First-principles data

LDA gives InAlP2 [P-4m2] (-1.5% biaxial strain in the (100) plane) a volume of 21.9 Å³ per atom.

PBEsol gives Si2S3O [#5] ((010)-plane biaxial strain: +2%) (remark: without LO-TO splitting) a highest zone-center phonon frequency of 919 cm⁻¹.